Computed values

DD-RSH-CAM (Thomas-Fermi range) run on amorphous indium gallium zinc oxide with In:Ga:Zn = 2:2:1 (remark: a learned potential made the glass; this method's gaps are too wide, to judge by measurements; larger cells give narrower gaps) finished: calculated gap with band-tail states included = 4.27 eV